Computed values

Compound  Space group  Theory  Result
WMoO6  P3m1, no. 156  r2SCAN  magnetic moment 0.0 μB/atom
B3AsO6  C2, no. 5  r2SCAN+rVV10  shear modulus 42 GPa; Young's modulus 103 GPa